| compound | symmetry | method | result |
|---|---|---|---|
| trigonal IrFeBr₆ | P-31c | r2SCAN+U+rVV10 | hole effective mass mh* in the (001) plane 3.9 mₑ; hole mass parallel to the c-axis 5.1 mₑ |
| monoclinic HfGaRbSe₃ | P2₁/m | r2SCAN+rVV10 | effective hole mass 2° away from the [101] direction 0.63 mₑ; effective mass of holes in the b direction 1.1 mₑ; effective hole mass 18° away from the [10−1] direction 16 mₑ |